ordered Hf0.25Zr0.5Ti0.25O2 in I-42m, No. 121, neutral vacant zirconium site, 24-atom cell, from the pure elements; MACE-MPA-0 (machine-learned potential); defect formation enthalpy ΔHf 13.9 eV
In3AsSb2 in P-3m1, No. 164; r²SCAN+rVV10; DOS near EF (about ±0.4 eV) 0.473 states/eV per atom
ordered In0.5Ga0.5As0.5Sb0.5 (11-20) surface in R3m, No. 160, 6.4 Å film; LDA; mean nearest-neighbour distance 2.544 Å; film thickness measured between the outermost atomic centers 5.110 Å; min. internuclear distance 2.443 Å
Zr6C5N in P-3m1, No. 164, neutral vacant zirconium site (site 1 of 3), 36-atom cell, from the pure elements; SevenNet-l3i5 (machine-learned potential); defect formation enthalpy ΔHf 6.1 eV
3R-GaSe, antimony substituting for selenium (site 1 of 2), under -1% of biaxial strain in the (0001) plane, 1 in 14; PBE+D3(BJ); unit cell dimension a 3.742 Å; lattice parameter c 23.70 Å; mean dopant–neighbour distance over the 3 closest atoms 2.583 Å; ΔV_atom/V_atom -1.226 %
NaLaW2O8 in C2, neutral O vacancy (site 1 of 2), 24-atom cell; PBE (remark: doubtful: it relaxed to a cell whose proportions differ from the given one's by over 8%); calculated largest eigenvalue gap in the neighborhood of the Fermi level 2.486 eV; calculated HOMO-LUMO energy gap ΔEHL 1.351 eV; vs measured: undoped NaLaW2O8 (I41/a): optical gap = 4.07 eV (powder, UV absorption spectroscopy)
LiIn in Pm-3m, No. 221; r2SCAN; unit cell dimension a 3.357 Å; calculated density 5.343 g/cm^3; mean nearest-neighbour distance 2.907 Å; min. internuclear distance 2.907 Å; vs measured: LiIn (Fd-3m): density = 5.158 g/cm³ (single crystal, 293 K)
rocksalt BaSe; TPSS (remark: doubtful: it includes the strain energy of another functional's geometry); heat of formation -2.1 eV atom⁻¹; vs measured: formation enthalpy = -378.7 kJ/mol (powder, 298.15 K, aqueous solution calorimetry)
La3Pb7 (100) surface in Cmmm, No. 65, 9.5 Å film; PET-OMat-S (machine-learned potential); surface energy per unit area 0.5 J/m^2
Mo3NbS8 in P-6m2, No. 187, phosphorus substituting for sulfur (site 4 of 4), 12.5% P; r²SCAN+D3(BJ); unit cell dimension a 3.224 Å; lattice parameter c 24.25 Å; mean dopant–neighbour distance over the 3 closest atoms 2.400 Å; ΔV_atom/V_atom -0.322 %
GeSSe in P3m1, sheet, 4 layers; PBEsol+D3 (remark: doubtful); WF 6.0 eV
TaNb2CN2 (010) surface in Imm2, No. 44, 4.4 Å film; PBE; WF 3.3 eV
ZrTa2C3 (10-10) surface in P-3m1, No. 164, 8.3 Å film; vdW-DF-cx (remark: doubtful: it includes the strain energy of another functional's geometry); surface energy per unit area 4.2 J/m^2
MnPS3 in C2/m, No. 12, neutral hydrogen interstitial, 30-atom cell; revTPSS (remark: doubtful); net spin magnetisation per cell 0.020 μB; largest atomic spin magnetic moment 4.151 μB
GaAl2PAs2 in Cm, No. 8; LDA (remark: doubtful: it includes the strain energy of another functional's geometry); heat of formation -0.5 eV atom⁻¹
Ga2BAs3 (100) surface in Imm2, No. 44, 7.6 Å film; HSE06; ionisation energy 5.3 eV